crystal & space group & system & theory & result & experiment \\
\hline
HfTi$_2$GeO$_8$ & Cmmm & - & DD-PBE0 & computed direct band gap 3.345 eV & - \\
C20H10I8O4 & P-1 & - & HSE06+D3(BJ) & computed direct band gap 2.800 eV; hole effective mass (harmonic mean over directions) 1.585 m0 & - \\
CdZn$_5$SSe$_5$ & P3m1 & uniaxial ε_[11-20] = -2.4%, ε$_⊥$ = 0 & HSE06 & computed direct band gap 2.295 eV & - \\
GeSn2Zn3O6 & P4mm & - & HSE06 & computed direct band gap 2.709 eV & - \\
strontium peroxide & I4/mmm & under 9 GPa & PBEsol & computed direct band gap 2.641 eV & - \\
Pb$_7$S$_2$Se$_2$Te$_3$ & R-3m & - & HSE06 & computed direct band gap 0.964 eV & - \\
ordered Tl$_2$Cd$_{0.5}$Hg$_{0.5}$SiSe$_4$ & P-42m & - & evGW0@r²SCAN & computed direct band gap 1.753 eV; median energy of optical excitations 5.263 eV & - \\
CaAg$_2$SnTe$_4$ & I-42m & - & evGW0@r²SCAN & computed direct band gap 1.559 eV & - \\
ordered KTa$_{0.5}$Nb$_{0.5}$O$_3$ & P4/mmm & - & evGW0@r²SCAN & computed direct band gap 3.382 eV & - \\
chalcopyrite zinc silicon phosphide & - & (001) plane strained biaxially by +1.6% & mBJ & computed direct band gap 1.914 eV & unstrained ZnSiP2 (chalcopyrite, I-42d): smallest direct gap 2.98 eV (A transition, pseudodirect material) \\
Zr$_2$TiS$_3$Se$_3$ & R3 & uniaxial strain ε = +1% along [11-20] & r²SCAN0 & computed direct band gap 2.355 eV & - \\
C15H26O3S & P1 & at 0.5 GPa & HSE06+D3(BJ) & computed direct band gap 5.820 eV; hole effective mass (harmonic mean over directions) 4.035 m0 & - \\
ZrTi$_2$SnS$_8$ & P3m1 & - & SCAN0 & computed direct band gap 2.276 eV & - \\
AlSbSe & P2$_1$/m & lattice parameters set to AlAsSe values & M11-L & computed direct band gap 1.871 eV & - \\
alpha-SrSiO3 & C2/c & +2.4% uniaxial strain along [010] & B3PW91 & computed direct band gap 6.779 eV & - \\
ordered WSe$_{1.25}$Te$_{0.75}$ & P3m1 & - & HSE06 & computed direct band gap 0.705 eV & - \\